Simulation summary

Task: estimate the r2SCAN+rVV10 result for the etch step (*NH)(*O)Si(OH)2 + H2O(g) → (*O)Si(OH)3 + *NH2 (H2O breaking the Si-N back bond, with a neighbouring group of the surface as the proton's relay; once the site has reacted with 1 H2O) on amorphous Si2N2O surface with 1.7 NH2/nm², 3.4 OH/nm² and 3.4 NH/nm² (Si site, reactant r(Si-O) = 1.62, 1.63, 1.66 Å and r(Si-N) = 1.71 Å, rupture of the 1.71 Å bond, A_cell = 1.18 nm²) (remark: one patch of a glass that a learned potential made; one site of one small amorphous model; the surface is metastable, as it has a lower form).
Answer: zero-point correction to the activation barrier (from the adsorbed state) -0.04 eV, zero-point correction to the transition-state energy (relative to the separated reactants) 0.05 eV and zero-point correction to the adsorption energy before reaction 0.09 eV

Q: What does rev-vdW-DF2 give for RhCl(PF3)2 adsorbed on Rh(111) precovered with 11.4 Al per nm² (1.57 nm² cell) (remark: this method missed its lab check on clean surfaces; the surface itself rearranges; the layer rearranges into a lower form than its reference; an adsorbed state may be short-lived; it may split as it lands; the search may have missed a lower arrangement of the layer)?
A: The adsorption energy (negative if bound) is -4.50 eV.

Q: What does ωB97M-V//r2SCAN+rVV10 give for EtSH adsorbed on GaAs(110), with one OH on each top Ga and one H on each top As (coverage 0.74 per nm², reacted: split into C2H5S (on Ga) and H (on O), 1 S-H bond opened) (remark: not checked against measurements; the surface is metastable, as it has a lower form; other products may be lower)?
A: The reactive adsorption energy from the gas (negative if exothermic) is -0.64 eV.

Q: What does GGA-PBEsol give for a platinum interstitial in alpha-quartz GeO2 (space group P3121) (lowest-energy structure on the migration pathway) (remark: a rival form or path lies close; not checked against measurements)?
A: The relaxation volume (charge 0) is 17.5 Å³.